Calculated properties

Ti5MoN6 (C2/m), dilute Pd impurity
functional: r²SCAN
E_sol(Pd): 2.84 eV
solution enthalpy ΔH_sol of Pd at the solid solubility limit: 3.01 eV
change in crystal volume on incorporating a single palladium impurity: 4.0 Å^3

LaMgGa (P-62m), (11-21) facet
functional: r²SCAN
remark: on the LaGa side of (11−21), next to La
NH3 dissociation barrier relative to the adsorbed molecule at the r2SCAN level: 0.71 eV
DFT-r2SCAN transition-state energy for bond cleavage in NH3: -0.148 eV

LiMgCuAl (F-43m)
functional: r²SCAN
formation energy per atom: -0.10 eV atom⁻¹

CaLa4N4 (I4/m), (100) facet
functional: PBEsol
E_vac − EF: 2.64 eV

LaSiBO5 stillwellite (P31)
functional: r²SCAN
total magnetic moment per atom: 0.00 μB per atom

Ba2Pd17 (R-3m)
functional: r²SCAN
elastic shear modulus: 42 GPa
Young's modulus: 114 GPa

Cu2Mo3Se4 (P-1)
functional: RPBE
RPBE adsorption energy of OH: 0.509 eV

MnTaO4 (P-1)
functional: r²SCAN
total magnetic moment per atom: 0.00 μB per atom